## Al1 In1 O7 Si2 (space group C2, no. 5)
PBEsol results
remark: doubtful
hole conductivity effective mass (directional harmonic mean): 1.568 m0

## Ga3Ge (space group Fm-3m)
LDA results
cell volume per atom: 17.6 A^3/atom

## Ti2VSi2 (space group P4/mbm), +1% uniaxial strain along [110]
MACE-MPA-0 (machine-learned potential) results
cell volume per atom: 14.7 A^3/atom

## Cu2 Ga1 In1 Se2 Te2 (space group C2, no. 5), +1.5% biaxial strain in the (001) plane
r²SCAN results
remark: without LO-TO splitting
ω_max(Γ): 206 cm-1